r2SCAN run on tetragonal Ca₂TiF₆ (I4/mmm) finished: E_form = -3.89 eV per atom
r2SCAN+U run on rhombohedral Cs₃Mo₂Cl₉ (R3m) finished: E_form = -1.80 eV per atom